crystal & symmetry & case & theory & remark & result \\
\hline
calcium scandium silver sulfide Ca2ScAgS4 & P2/m & +2.4% uniaxial strain along [100] & DFT (r2SCAN) & - & hole mass (harmonic mean over directions) 0.609 m_e; energy relative to the unstrained cell 3.574 meV/atom; uniaxial stress, positive in tension 2.335 GPa \\
ScOF & Pmmn & - & TASK & doubtful & hole mass (harmonic mean over directions) 1.333 m_e \\
La4Ta2O11 & P-1 & - & DFT-PBEsol & doubtful & hole mass (harmonic mean over directions) 2.404 m_e \\
SiO2 & P6_322 & -2.4% uniaxial strain along [0001] & DFT-PBEsol & - & hole mass (harmonic mean over directions) 1.615 m_e; energy relative to the unstrained cell 6.423 meV/atom; uniaxial stress, positive in tension -5.120 GPa \\